GGA-PBE run on TiZrO₄ [No. 4] finished: average distance from Ti to its 7 nearest neighbors = 2.071 Å